Simulation summary

At the PBEsol on HSE06 geometries level, the Sc-Mn pair (Sc_Ga–Mn_Ga) in GaN (gallium(III) nitride) (charge +1, spin 3/2, about Cs symmetry, nucleus: N with 1 Mn at 1.96 Å and 3 Ga at 1.97 to 1.98 Å, 1.96 Å from the atom with the most spin) shows an isotropic ¹⁴N hyperfine coupling a of 6.65 MHz, an axial ¹⁴N hyperfine coupling b (A∥ = a + 2b) of 1.53 MHz, a quadrupole coupling eQVzz/h of ¹⁴N of -1.19 MHz and a net spin on the atom (in its Voronoi cell) of 0.103 electrons. At the r2SCAN on HSE06 geometries level, the vacancy-Mg pair (V_N–Mg_Al) in AlN (aluminum nitride) (charge -1, spin 1/2, about Cs symmetry, nucleus: N with 4 Al at 1.88 to 1.90 Å, 1.9 Å from the atom with the most spin) (remark: in a test radical the isotropic part was over 25% off the all-electron value) shows an isotropic ¹⁴N hyperfine coupling a of 27.6 MHz and an axial ¹⁴N hyperfine coupling b (A∥ = a + 2b) of 2.43 MHz.